| compound | space group | system | theory | remark | mean phonon relaxation rate due to defect scattering at 2 THz [ns⁻¹] | mean phonon relaxation rate due to defect scattering at 3 THz [ns⁻¹] | mean phonon relaxation rate due to defect scattering at 4 THz [ns⁻¹] | mean phonon relaxation rate due to defect scattering at 6 THz [ns⁻¹] | mean phonon relaxation rate due to defect scattering at 8 THz [ns⁻¹] | mean phonon relaxation rate due to defect scattering at 12 THz [ns⁻¹] |
|---|---|---|---|---|---|---|---|---|---|---|
| 3C-SiC | F-43m | K on Si's site, charge +1, 2 unpaired electrons, no free-carrier scattering, 1e20 defects/cm³ | r2SCAN + T-matrix and Boltzmann transport | this method missed its lab check on dopants that give free carriers; the defect's scattering is probably a little low; leaves out scattering by the defect's spin or reorientation | 0.94 | 8.1 | 120 | 110 | 120 | 100 |